{"formula": "Ni3Au2CuSn6", "sg": "P-3m1, #164", "case": "(10-10) facet, d_slab = 7.0 Å", "xc": "r²SCAN", "WF [eV]": 4.28}
{"formula": "Ta3RhCo8", "sg": "P2/m, #10", "case": "vanadium substituting for Ta (next to 12 Co), 1 of 6 replaced", "xc": "HSE06", "substitutional energy [eV]": 0.83}
{"formula": "PuRuB4", "sg": "Cmmm, #65", "case": "Sc substituting for Pu, 1 of 4 replaced", "xc": "r²SCAN", "remark": "not the ground state", "density of states within about 0.4 eV of the Fermi energy [states/eV per atom]": 0.329, "spin polarisation near the Fermi level [%]": 37.13, "net μ_spin per cell [μ_B]": 14.1, "largest atomic spin magnetic moment [μ_B]": 4.266}
{"formula": "HfNb2WC4", "sg": "Cm, #8", "xc": "HSE06", "V/N [Å^3/atom]": 11.1}
{"formula": "TiPd2O6", "sg": "P-31m, #162", "xc": "evGW@r²SCAN", "calculated bandgap energy [eV]": 2.00}
{"formula": "HfTi3Ge4", "sg": "Pmmm, #47", "case": "neutral vacant Ti site (next to 8 Ge and 4 Ti), simulation box of 32 atoms", "xc": "rSCAN", "density of states within about 0.4 eV of the Fermi energy [states/eV per atom]": 0.546}
{"formula": "TaTi2Fe", "sg": "Ama2, #40", "xc": "HISS", "V/N [Å^3/atom]": 15.2}
{"formula": "Hf2GaN", "sg": "P6_3/mmc, #194", "case": "(10-10) facet, d_slab = 5.5 Å", "xc": "PBEsol", "WF [eV]": 4.19}
{"formula": "paramontroseite VO2", "sg": "Pnma", "case": "(100) surface, 18.5 Å film", "xc": "r²SCAN", "WF [eV]": 5.95, "experimental value": "VO2 (P21/c): work function 4.81 eV"}
{"formula": "Ba4Cu3O6Se", "sg": "Im-3m", "case": "neutral Ar interstitial, 28-atom cell, from the pure elements", "xc": "r²SCAN-L", "remark": "doubtful: it includes the strain energy of another functional's geometry", "E_f [eV]": 4.12}
{"formula": "Ru2BC3", "sg": "Fmm2, #42", "xc": "PBEsol", "D_calc [g/cm³]": 7.936, "average nearest-neighbor distance ⟨dNN⟩ [Å]": 1.727, "cell length a [Å]": 5.253, "b-axis length [Å]": 9.300, "lattice constant c [Å]": 8.532, "average distance between B and its 3 nearest neighbours [Å]": 1.587}
{"formula": "NbPt2", "sg": "Immm", "case": "Ni substituting for Pt, 1 in 18", "xc": "PBEsol", "density of states within about 0.4 eV of the Fermi energy [states/eV per atom]": 0.565}
{"formula": "TiMoSn", "sg": "I4/mmm, #139", "case": "neutral vacant Sn site, simulation box of 30 atoms", "xc": "BLYP", "density of states within about 0.4 eV of the Fermi energy [states/eV per atom]": 0.886}
{"formula": "Sr2Zn6Ga3", "case": "(10-10) film, about 13 Å thick (on the ordered crystal's own axes), with Al for the outermost Ga", "xc": "LDA", "WF [eV]": 3.03}
{"formula": "Rh3Cu7", "sg": "C2/m, #12", "xc": "HISS", "density of states within about 0.2 eV of the Fermi energy [states/eV per atom]": 0.394}
{"formula": "Hf5S3Se5Te2", "sg": "P3m1, #156", "case": "I substituting for Se (site 2 of 5), 1 of 15 replaced", "xc": "r²SCAN+D3(BJ)", "substitutional energy [eV]": 0.68}
{"formula": "La3CoBi", "sg": "R-3m, #166", "case": "Ru substituting for Co, 1 of 7 replaced", "xc": "optPBE-vdW", "remark": "doubtful: it includes the strain energy of another functional's geometry", "substitutional energy [eV]": -0.13}
{"formula": "BaPt2GeBi", "sg": "P2_1/m, #11", "case": "(100) facet, d_slab = 4.8 Å", "xc": "PBEsol", "remark": "doubtful", "density of states within about 0.2 eV of the Fermi energy [states/eV per atom]": 0.808}
{"formula": "Sr2CaCr3Ni3P6", "sg": "F222, #22", "xc": "WC", "remark": "doubtful: it includes the strain energy of another functional's geometry", "ΔEf [eV/atom]": -0.83}
{"formula": "ZnGeO3 ilmenite", "case": "Bi substituting for Zn, 1 of 8 replaced", "xc": "r²SCAN", "substitutional energy [eV]": 4.49}
{"formula": "HfZr5In4", "sg": "P4/mmm, #123", "case": "(110) facet, d_slab = 6.6 Å", "xc": "HSE06", "calculated bandgap energy [eV]": 0.00}
{"formula": "CoWP2", "sg": "P63/mmc", "case": "Cu substituting for Co, 1 in 8", "xc": "LDA", "density of states within about 0.4 eV of the Fermi energy [states/eV per atom]": 0.385}
{"formula": "Ni8SnAs2", "sg": "P-1, #2", "case": "(001) facet, d_slab = 18.0 Å", "xc": "HSE06", "density of states within about 0.2 eV of the Fermi energy [states/eV per atom]": 0.402}
{"formula": "Co2AlSiGe2", "sg": "P-4m2", "xc": "PBEsol+DMFT", "calculated bandgap energy [eV]": 0.00}
{"formula": "Nb2Ni2GeSi", "sg": "P4mm, #99", "case": "Mo substituting for Nb (next to 4 Ge, 4 Nb, 4 Ni and 1 Si), 1 of 8 replaced", "xc": "optB88-vdW", "substitutional energy [eV]": 0.76}
{"formula": "CsCl-type ErZn", "xc": "PBEsol", "V/N [Å^3/atom]": 21.5}
{"formula": "Ag2Zn3Ga2", "sg": "C2/m, #12", "case": "(001) facet, d_slab = 6.5 Å", "xc": "AM05", "remark": "doubtful: it includes the strain energy of another functional's geometry", "specific surface energy [J m-2]": 0.87}
{"formula": "Ca3MgAg2", "sg": "P4/mmm, #123", "case": "(101) facet, d_slab = 10.4 Å", "xc": "GAM", "remark": "doubtful: it includes the strain energy of another functional's geometry", "specific surface energy [J m-2]": 0.80}
{"formula": "Ir8Mg5CdSi2", "sg": "Amm2", "xc": "r²SCAN-L", "remark": "doubtful: it includes the strain energy of another functional's geometry", "ΔEf [eV/atom]": -0.42}
{"formula": "SrAg3Al2", "sg": "Cmcm, #63", "case": "neutral N interstitial defect, 24-atom cell, μi = μi(pure element)", "xc": "SCAN+rVV10", "remark": "doubtful: it includes the strain energy of another functional's geometry", "E_f [eV]": -0.65}
{"formula": "Mn3Pd12Sb", "sg": "P4/mmm, #123", "case": "neutral vacant Mn site (site 1 of 2), 32-atom cell, μi = μi(pure element)", "xc": "r²SCAN+rVV10", "remark": "doubtful: it includes the strain energy of another functional's geometry", "E_f [eV]": 3.07}
{"formula": "TiMoAl4", "sg": "Imma, #74", "xc": "r²SCAN", "cell length a [Å]": 3.778, "b-axis length [Å]": 4.028, "lattice constant c [Å]": 24.22, "D_calc [g/cm³]": 4.536, "average nearest-neighbor distance ⟨dNN⟩ [Å]": 2.647, "minimum distance between any two atoms [Å]": 2.599}